DFT results

## IGZO [P2/m], Al replacing Ga adjacent to Sn replacing Ga (Al_Ga–Sn_Ga), Ga/Zn row ordering, q = +1
r²SCAN results
q_Bader(Zn) for one atom 4.4 Å from the defect center: 1.33 e
q_Bader(Ga) for one atom 4.9 Å from the defect center: 1.93 e

## wurtzite ZnO [P63mc], S on O's site next to a vacancy of Zn, charge -2, atom: Zn with 3 O at 1.98 to 1.99 Å and 1 S at 2.24 Å, 2.2 Å from the defect
r²SCAN results
Zn Bader charge q (ground state): 1.15 e
shift in the QTAIM atomic charge of Zn from its value in the defect-free crystal: -0.12 e